First-principles data

monoclinic MnOF [No. 12] by r2SCAN+U shifted to the HSE06 gap => direct optical absorption onset E_onset at 1 μm⁻¹ 3.50 eV, calculated absorption edge offset above E_g 0.47 eV, direct optical absorption onset E_onset at 10 μm⁻¹ 4.49 eV, optical absorption coefficient for vertical transitions at a wavelength of 589 nm 0.00 per μm, ideal solar conversion efficiency of a 0.5 micron thick PV cell without phonon-assisted absorption 1.1 %